HSE06 ΔSCF on r2SCAN geometries predicts that a metal with a share of the trapped electrons at an O vacancy (charge 0) in low-density a-InGaZnO₄ model with ρ = 4.75 g·cm⁻³ (remark: not checked against measurements; a learned potential made the glass; most sites include a lasting rearrangement of the glass) has a Zn 2p BE shift vs. the defect-free film's Zn mean (average of 7 Zn sites) of -0.07 eV, a min. ΔBE(Zn 2p) (7 Zn sites, vs. mean Zn BE of the defect-free film) of -0.84 eV, a Zn 2p core-level shift (CLS) from the mean Zn 2p BE of the defect-free film, maximum across the 7 sites that are Zn of 0.47 eV, a Zn 2p XPS BE shift variability between sites where the probed atom is Zn (1 SD, n = 7) of 0.44 eV, a mean Zn 2p core-level binding-energy shift over the 4 sites bonded to 2 O (relative to the Zn mean in the defect-free film) of 0.19 eV and a mean Zn 2p core-level binding-energy shift over the 3 sites bonded to 3 O (relative to the Zn mean in the defect-free film) of -0.40 eV. r2SCAN ΔSCF on r2SCAN+rVV10 geometries gives a Si atom (in C3H9Si; bonded to 3 C, and to O of the surface) of reacted SiMe3Cl (split into C3H9Si (on O) and Cl (on Hf)) on HfO₂(1̄11) (monoclinic, hydroxylated, 2.3 terminal OH nm⁻² + 2.3 bridging OH nm⁻²) (θ = 0.76 nm⁻²) (remark: not checked against measurements; other products may be lower) a ΔBE(Si 2p3/2) vs. Si bonded to 3 C and 1 Cl in Me3SiCl(g) of -0.65 eV, an initial-state part of the Si 2p3/2 shift (relative to Si bonded to 3 C and Cl in gaseous SiMe3Cl) of 0.19 eV and a final-state (screening) part of the Si 2p3/2 shift (relative to Si bonded to 3 C and Cl in gaseous SiMe3Cl) of -0.84 eV. DFT (r2SCAN) predicts that a C interstitial defect (Cᵢ) in cubic yttria (remark: this charge state isn't settled) has a closest carbon–oxygen distance, charge state +4 of 1.28 Å, a closest carbon–oxygen distance, charge state +3 of 1.36 Å, a closest carbon–oxygen distance, charge state +1 of 1.42 Å and a closest carbon–oxygen distance, charge state -2 of 1.49 Å. HSE06 on r2SCAN geometries gives an O atom (neighbours Ga at 1.84 Å (which has 5 O), Zn at 1.93 Å (4 O), In at 2.12 Å (6 O); 2.38 Å from the defect) at interstitial H (charge 0; as H on metal; nearest metals Zn at 1.7 Å, Zn at 1.9 Å, In at 2.7 Å, Ga at 3.1 Å and In at 3.3 Å) in a-In–Ga–Zn–O with cation ratio In:Ga:Zn = 3:1:2 (remark: a learned potential made the glass; the structure isn't a minimum in HSE06; this form is never the stable one in HSE06) a Ns↑ − Ns↓ in the atom's PAW sphere of 0.003 electrons and a p component of the local spin magnetization in the PAW sphere of 0.088 electrons. HSE06-D3(BJ)//r2SCAN+rVV10 gives the etch step (*O)2Si(OH)2 + H2O(g) → (*O)Si(OH)3 + *OH (H2O breaking the Si-O back bond, with a neighbouring group of the surface as the proton's relay) on hydroxylated α-quartz SiO₂(0001) (9.7 geminal silanols/nm²) (1.44 nm² supercell) (remark: r2SCAN+rVV10 missed its lab check on barriers; a higher saddle may lie on the way) an energy barrier from the adsorbed reactants to the transition state of 2.09 eV, a TS energy relative to isolated reactants of 1.56 eV and an activation energy of the reverse reaction of 0.61 eV. PBEsol at r2SCAN's lattice predicts that a substitutional Bi impurity paired with a N interstitial defect (Bi_Si–Nᵢ) in silicon (charge 0, Cs symmetry, local vibrational mode: the 2nd highest of 3) has a harmonic vibrational frequency (64-site supercell, single k-point) of 684 1/cm. LAK gives an O vacancy in a stack of orthorhombic Hf0.5Zr0.5O2 between TiN(111) electrodes (6.8 Å from the surface atomic plane of the electrode at interface 1, on an orthorhombic Hf₀.₅Zr₀.₅O₂ site coordinated to 1 Hf and 2 Zr, areal concentration 6.3×10¹³ cm⁻²) (remark: one site in one model; far spins add noise; not checked against measurements) a defect formation energy at the electrode Fermi level, referenced to O₂ molecules of 6.50 eV, an energy cost of moving oxygen from this site to an interstitial site deep in the electrode (negative when favourable) of 8.01 eV, an energy change on transferring O from this site to a pre-existing N vacancy in the gate metal (negative if favorable) of 1.74 eV and a segregation energy of this site's O to the nearer interface (negative = segregation favored) of 0.67 eV. r2SCAN+rVV10//rev-vdW-DF2 predicts that MoO₂Br₂ adsorbed on the Mo(111) surface (remark: the same calculation in rev-vdW-DF2 missed its lab check on binding energies) has a harmonic Gibbs free energy of adsorption at 10 Pa and 200 °C of -5.70 eV, a harmonic Gibbs free energy of adsorption at 10 Pa and 300 °C of -5.41 eV and a harmonic Gibbs free energy of adsorption at 10 Pa and 400 °C of -5.12 eV.